First-principles data

ordered W<sub>0.5</sub>Mo<sub>0.5</sub>SSe (P3m1) (-1% biaxial strain in the (0001) plane) was studied in GFN1-xTB (tight binding), where its CBM effective mass equals 0.83 m₀.
Within GGA-PBEsol, the indium gallium aluminum nitride In<sub>2</sub>GaAl<sub>3</sub>N<sub>6</sub> (Cm) (-1.5% biaxial strain in the (001) plane) is found to have a CBM effective mass of 0.20 m₀.
Within GGA-PBE, the potassium sulfide K<sub>2</sub>S<sub>3</sub> (Cmc2<sub>1</sub>) is found to have a CBM effective mass of 0.58 m₀.
ordered AlP<sub>0.5</sub>As<sub>0.5</sub> (R3m) was studied in RPBE, where its CBM effective mass equals 0.35 m₀.
the zinc tin oxide ZnSnO<sub>3</sub> (C2/m) was studied in GGA-PBE, where its CBM effective mass equals 0.17 m₀.
Within GGA-PBEsol, the indium gallium oxide InGaO<sub>3</sub> (R3c) (+2% biaxial strain in the (10-10) plane) is found to have a CBM effective mass of 0.17 m₀.
Within GGA-PBE, ordered Hf<sub>0.5</sub>Zr<sub>0.5</sub>GeO<sub>4</sub> (C2/m) (+1% uniaxial strain along [010]) is found to have a CBM effective mass of 0.34 m₀.
Within DFT-LDA, the strontium hafnium tin oxide Sr<sub>2</sub>HfSnO<sub>6</sub> (P4/m) (remark: doubtful) is found to have a CBM effective mass of 0.47 m₀.